Simulation summary

Task: estimate the DD-r2SCAN result for a vacancy of C in 3C-SiC (F-43m) (in its lowest form at each charge) (remark: not checked against measurements).
Answer: minimum principal component of the elastic dipole tensor for q = 0 (positive = expansive) -10.6 eV, intermediate eigenvalue of the elastic dipole tensor in charge state 0 (positive for lattice expansion) -10.6 eV and largest principal value of the elastic dipole tensor in charge state 0 (positive for lattice expansion) 12.7 eV

Q: What does DD-r2SCAN give for an Ag substitutional on Hf in monoclinic hafnium oxide (lowest-energy structure taken separately for each charge) (remark: not checked against measurements)?
A: The lowest principal value of the elastic dipole tensor for q = -3, EF = E_VBM (positive = expansive) is 10.9 eV, the intermediate principal component of the defect elastic dipole in charge state -3, Fermi energy at the valence-band maximum, positive for a defect that expands the host is 15.5 eV and the P_max(q = -3, EF = E_VBM), largest eigenvalue of the elastic dipole tensor (positive = expansion) is 26.3 eV.

Task: estimate the DD-r2SCAN result for Be on Ga's site in beta-Ga2O3 (C2/m) (in its lowest form at each charge) (remark: the supercell may bias an open shell's anisotropy; not checked against measurements).
Answer: minimum principal component of the elastic dipole tensor for q = 0 (positive = expansive) -9.6 eV, intermediate eigenvalue of the elastic dipole tensor in charge state 0 (positive for lattice expansion) -8.0 eV and largest principal value of the elastic dipole tensor in charge state 0 (positive for lattice expansion) -4.2 eV

Task: estimate the r2SCAN result for a vacancy–Si defect pair (Va_Zn–Si_Ga) in InGaZnO4 (IGZO) (P2/m) (chemically ordered cations, lowest-energy relaxed structure in each charge state) (remark: not checked against measurements).
Answer: lowest principal value of the elastic dipole tensor for q = -1, EF = E_VBM (positive = expansive) -6.4 eV, intermediate principal component of the defect elastic dipole in charge state -1, Fermi energy at the valence-band maximum, positive for a defect that expands the host -5.4 eV and P_max(q = -1, EF = E_VBM), largest eigenvalue of the elastic dipole tensor (positive = expansion) -2.6 eV

Task: estimate the HSEsol result for C on Si's site next to interstitial Cu in α-quartz SiO2 (P3221) (in its lowest form at each charge) (remark: the supercell may bias an open shell's anisotropy; not checked against measurements).
Answer: lowest principal value of the elastic dipole tensor for q = +2, EF = E_VBM (positive = expansive) -8.8 eV, intermediate principal component of the defect elastic dipole in charge state +2, Fermi energy at the valence-band maximum, positive for a defect that expands the host -6.3 eV and P_max(q = +2, EF = E_VBM), largest eigenvalue of the elastic dipole tensor (positive = expansion) 6.3 eV

Q: What does HSE06 give for Ru in an interstitial position in alpha-alumina (lowest-energy structure taken separately for each charge) (remark: the supercell may bias an open shell's anisotropy; not checked against measurements)?
A: The lowest principal value of the elastic dipole tensor for q = +3, EF = E_VBM (positive = expansive) is 14.8 eV, the intermediate principal component of the defect elastic dipole in charge state +3, Fermi energy at the valence-band maximum, positive for a defect that expands the host is 14.8 eV and the P_max(q = +3, EF = E_VBM), largest eigenvalue of the elastic dipole tensor (positive = expansion) is 59.0 eV.

Task: estimate the HSE06 result for a C–Ga defect pair (C_i–Ga_Si) in Si (silicon) (lowest-energy structure taken separately for each charge).
Answer: minimum principal component of the elastic dipole tensor for q = 0 (positive = expansive) -4.1 eV, intermediate eigenvalue of the elastic dipole tensor in charge state 0 (positive for lattice expansion) 8.9 eV and largest principal value of the elastic dipole tensor in charge state 0 (positive for lattice expansion) 15.4 eV

Q: What does HSE06 give for Si on N's site in wurtzite AlN (P63mc) (in its lowest form at each charge) (remark: not checked against measurements)?
A: The lowest principal value of the elastic dipole tensor for q = -1, EF = E_VBM (positive = expansive) is 18.8 eV, the intermediate principal component of the defect elastic dipole in charge state -1, Fermi energy at the valence-band maximum, positive for a defect that expands the host is 30.4 eV and the P_max(q = -1, EF = E_VBM), largest eigenvalue of the elastic dipole tensor (positive = expansion) is 30.4 eV.

Task: estimate the HSE06 result for a H–Ge defect pair (H_i–Ge_Si) in β-silicon nitride (P6_3/m) (lowest-energy structure taken separately for each charge) (remark: not checked against measurements).
Answer: lowest principal value of the elastic dipole tensor for q = -1, EF = E_VBM (positive = expansive) 2.7 eV, intermediate principal component of the defect elastic dipole in charge state -1, Fermi energy at the valence-band maximum, positive for a defect that expands the host 5.8 eV and P_max(q = -1, EF = E_VBM), largest eigenvalue of the elastic dipole tensor (positive = expansion) 19.0 eV